Calculated properties

We ran PBEsol on RhGe₄ (space group P3₁21) and found that its DOS within ~0.4 eV of E_F is 0.282 states/eV per atom. When a neutral C interstitial in MgNi (space group P63/mmc) (36-atom cell) is calculated with TASK, the DOS within ~0.4 eV of E_F is 0.557 states/eV per atom. When scandium substituting for yttrium in MgYAu₄Zn₂ (space group R3̄m) (substitution level 1/4) is calculated with r²SCAN, the DOS within ~0.4 eV of E_F is 0.354 states/eV per atom. We ran HSE06 on strontium substituting for lanthanum in LaYIn₆ (space group P4/mmm) (substitution level 1/4) and found that its DOS within ~0.4 eV of E_F is 0.397 states/eV per atom. We ran v2-sregTM on tungsten substituting for titanium in ε-dititanium nitride (substitution level 1/16) and found that its DOS within ~0.4 eV of E_F is 0.492 states/eV per atom. When a neutral Mo-on-W antisite in WMoSi2 (space group P4mm) (32-atom cell) is calculated with r²SCAN+SOC, the DOS within ~0.4 eV of E_F is 0.307 states/eV per atom. We ran r²SCAN on a neutral Ca-on-Ru antisite in CaRu2C2 (space group I4/mmm) (25-atom cell) and found that its DOS within ~0.4 eV of E_F is 0.349 states/eV per atom. When Cd substituting for Ga in L12 Fe3Ga (space group Pm-3m) (1 in 8) is calculated with r²SCAN+rVV10, the DOS within ~0.4 eV of E_F is 0.494 states/eV per atom, the spin polarisation in the vicinity of the Fermi level is -50.24 %, the total magnetic moment per cell is 58.72 μB and the largest on-site spin moment is 2.640 μB. We ran HSE06 on gallium substituting for zinc in Ca₂MgZn₃ (space group R3̄m) (substitution level 1/12) and found that its DOS within ~0.4 eV of E_F is 0.478 states/eV per atom. We ran r²SCAN+SOC on Ta7Mo (space group P4/mmm) and found that its DOS within ~0.4 eV of E_F is 1.178 states/eV per atom. When a neutral native carbon interstitial in Hf₃NbAl₂C₂ (space group P3m1) (32-site supercell) is calculated with HSE06, the DOS within ~0.4 eV of E_F is 0.290 states/eV per atom. We ran r²SCAN on the neutral platinum vacancy (4-fold site) in LaPt₄Zn₂Al (space group R3̄m) (32-site supercell) and found that its DOS within ~0.4 eV of E_F is 0.395 states/eV per atom. When Ti2SiMoC4 (space group P3m1) is calculated with HSE12, the DOS within ~0.4 eV of E_F is 0.242 states/eV per atom. When a neutral Ga vacancy in Hf5Ga2C3 (space group C2/m) (30-atom cell) is calculated with r²SCAN, the DOS within ~0.4 eV of E_F is 0.319 states/eV per atom. We ran rSCAN on neutral calcium on the magnesium site (next to 2 Ca and 10 Mg) in CaMg₁₄Zr (space group P6̄m2) (32-site supercell) and found that its DOS within ~0.4 eV of E_F is 0.527 states/eV per atom. We ran HSE06 on neutral silver on the gold site (next to 8 Ag and 4 Au) in Au₃Ag₂ (space group I4/mmm) (25-site supercell) and found that its DOS within ~0.4 eV of E_F is 0.214 states/eV per atom.